DFT results

PbSi₂C₂Sn (space group P3m1, #156) was studied in DFT (PBEsol), where its E_f equals 0.54 eV per atom.
Within MACE-MPA-0 (machine-learned potential), zirconium(IV) selenide (ZrSe₂) (space group Pca2₁, #29) (remark: doubtful: it includes the strain energy of another functional's geometry) is found to have an E_f of -1.16 eV per atom.
orthorhombic silver indium disulfide was studied in DFT (PBEsol), where its E_f equals -0.44 eV per atom.
Within DFT-LDA, CsCu₄Se₃ (space group P4/mmm, #123) is found to have an E_f of -0.38 eV per atom.
TiZrSi₂O₈ (space group I4̄m2, #119) was studied in MACE-MPA-0 (machine-learned potential), where its E_f equals -3.08 eV per atom.
Within DFT (PBE), AlGaO₃ (space group R32, #155) (remark: doubtful: it includes the strain energy of another functional's geometry) is found to have an E_f of -2.37 eV per atom.
Within PBE+U, W2Fe4O9 (space group P-3c1) is found to have an E_f of -1.61 eV per atom.
Au₃Cu₅Sb₈ (space group P3̄m1, #164) was studied in vdW-DF-cx, where its E_f equals 0.09 eV per atom.
Within PET-OMAD-S (machine-learned potential), GeBiSb₃Se₇ (space group P3m1, #156) (remark: doubtful: it includes the strain energy of another functional's geometry) is found to have an E_f of -0.28 eV per atom.
Within PBE+U, Sr2CoAu2O6 (space group I4/mmm) is found to have an E_f of -1.55 eV per atom.
Within DFT (PBEsol), Sc₃LaN (space group Pm3̄m, #221) (remark: doubtful: it includes the strain energy of another functional's geometry) is found to have an E_f of -0.65 eV per atom.
Within DFT (PBEsol), CuHg₄As₃ (space group P6̄m2, #187) is found to have an E_f of 0.23 eV per atom.
CuAu-ordered Ga2SbAs (space group P-4m2) was studied in SevenNet-0 (machine-learned potential), where its E_f equals -0.22 eV per atom.
Within DFT (PBE), Nb4TiN5 (space group I4/mmm) is found to have an E_f of -1.13 eV per atom.
Within r²SCAN+rVV10, C3Si5 (space group P3m1) (remark: doubtful: it includes the strain energy of another functional's geometry) is found to have an E_f of 0.23 eV per atom.
Within MACE-MPA-0 (machine-learned potential), Ta₃Ni₃Ge₂Si (space group P6̄, #174) is found to have an E_f of -0.45 eV per atom.
ZrTiGe₂ (space group P2/m, #10) was studied in LAK, where its E_f equals -0.44 eV per atom.
Cu₂CoAuP₂ (space group Pmn2₁, #31) was studied in PW91 (remark: doubtful: it includes the strain energy of another functional's geometry), where its E_f equals -0.04 eV per atom.
Within PBE+U, LiVAs₂O₇ (space group P2₁, #4) is found to have an E_f of -2.04 eV per atom.
cadmoindite (cadmium thioindate) was studied in DFT (PBEsol), where its E_f equals -0.63 eV per atom.
Within DFT (PBEsol), GeScSbSe₄ (space group I4̄m2, #119) is found to have an E_f of -0.67 eV per atom.
Mn₅Fe₃ (space group I4/mmm, #139) was studied in rSCAN (remark: doubtful: it includes the strain energy of another functional's geometry), where its E_f equals 0.55 eV per atom.
Within SevenNet-l3i5 (machine-learned potential), RhPtGa₂ (space group P4/mmm, #123) is found to have an E_f of -0.59 eV per atom.
Within revTPSS, YSc₄N₅ (space group R3̄m, #166) (remark: doubtful: it includes the strain energy of another functional's geometry) is found to have an E_f of -1.93 eV per atom.